Simulation summary

We ran r2SCAN on a Zn atom (bonded to 4 O; 3.94 Å from the defect) at an O vacancy (charge 0; the missing O was bonded to 2 Ga and 1 Zn; nearest metals Zn at 1.6 Å, Ga at 1.7 Å, Ga at 2.4 Å, Ga at 3.1 Å and Ga at 3.2 Å) in amorphous Ga-Zn oxide (Ga:Zn = 2:1) (remark: not checked against measurements; a learned potential made the glass; with the core hole its sign may differ) and found that its initial-state ΔBE(Zn 1s) vs. the Zn mean in the defect-free film is 0.49 eV and its initial-state Zn 1s core-level binding energy shift relative to the same atom in the defect-free structure is 0.06 eV.
We ran r2SCAN on a Zn atom (neighbours O at 1.92, 1.95, 1.96 and 2.07 Å; nearest metal Zn at 2.64 Å) in a-In-Zn-O (cation ratio In:Zn = 1:2) (defect-free, melt-quenched sample 5) (remark: not checked against measurements; a learned potential made the glass) and found that its initial-state ΔBE(Zn 1s) vs. the Zn mean in the defect-free film is 0.05 eV.
When a Zn atom (neighbours O at 1.96, 1.99 and 1.99 Å; H at 1.65 Å; nearest metal Zn at 2.81 Å; 1.65 Å from the defect) at an O vacancy holding two H (charge +2; as one H on metal and a hydroxyl; the missing O was bonded to 1 Ga and 3 Zn; nearest metals Zn at 1.9 Å, Zn at 2.0 Å, Zn at 2.3 Å, Ga at 3.1 Å and Zn at 3.4 Å) in amorphous oxide with a metal composition of In:Ga:Zn = 2:1:3 is calculated with r2SCAN (remark: not checked against measurements; a learned potential made the glass; without the cell's charged background, about 0.2 eV higher per unit of positive charge; with the core hole its sign may differ), the initial-state ΔBE(Zn 1s) vs. the Zn mean in the defect-free film is 0.22 eV and the initial-state Zn 1s core-level binding energy shift relative to the same atom in the defect-free structure is 0.57 eV.